First-principles data

Ti-N bond breaking by aqueous HF etchant on surface-oxidized Ti nitride (surface cluster model Ti(OH)₃-NHTi(OH)₃), 3 additional explicit water molecules, 1 M etchant, pathway in which the metal first binds the incoming group
functional: ωB97M-V/SMD//B3LYP-D4
remark: this method missed its lab check; rough, as its top isn't a saddle; the metal has fewer neighbors than in many solids, so may react far more easily than its film; the metal may hold too few waters; ωB97M-V's barriers on metals are below measured ones; forms with a further bridge, which can be much lower, were left out
continuum solvation contribution to ΔG‡ at 25 °C: 56.2 kJ/mol
ZPE part of the Gibbs barrier (25 °C): -8.6 kJ/mol
thermal enthalpy component of the free energy barrier at 25 °C: -0.1 kJ/mol
−TΔS‡ at 25 °C: -1.4 kJ/mol